We ran PBE on cubic ZrO2 and found that its lowest q = 0 optical phonon frequency ν_opt (minus sign if imaginary) is 220.5 cm-1.

We ran PBEsol on LiCrRu2 (Fm-3m) and found that its electronic density of states near the Fermi level (within about 0.2 eV) is 0.800 states/eV per atom and its average band velocity magnitude at EF is 3.535 10⁵ m/s.